Simulation summary

compound	symmetry	case	theory	remark	density of states within about 0.4 eV of the Fermi level [states/eV per atom]
C15 TaCr2	-	Mo_Ta center, 12.5% Mo	HSE06	-	0.680
WMoRu3Co3	P-6m2, no. 187	Ni_Ru center, 1 in 9	GGA-PBEsol	-	0.884
Zr2TiC	P-6m2	N substituting for C, 1 in 8	GGA-PBEsol	doubtful: the average over energy may be far from the value at the Fermi level itself, and can even change the other way	0.855
Au2InBi	P-6m2, no. 187	-	TM	-	0.382
Pt3Cu2	P-3m1	-	rMS-RPBEl	-	0.843
Mg4Pd3	R-3	neutral H interstitial, 28-atom cell	r2SCAN+SOC	-	0.344
TaNb14Mo	P4/mmm, no. 123	-	HSE12	-	1.039
Y3O	P6322	neutral N interstitial, 24-atom cell	GGA-PBEsol	-	1.076
Ti5CuSb2	I4/mcm	Hf substituting for Ti (6-fold site), 10% Hf	AM05	-	1.175
Zr2TaNbTe8	P-3m1, no. 164	Bi_Te center (site 1 of 4), 1 in 24	rVV10	-	0.550
Ti3CAsN	P-3m1, no. 164	N_As^× center, 48-atom cell	GGA-PBEsol	-	0.411
Ca3Ir2Ge4	C2/m, no. 12	-	LDA	-	0.414